compound & space group & functional & remark & formation energy referenced to the Cmmm phases of TiPt$_3$Ag$_2$ and TiPt$_3$Cu$_2$ [meV per atom] \\
\hline
TiPt3CuAg & Pm & rVV10 & doubtful: it includes the strain energy of another functional's geometry & 18.87 \\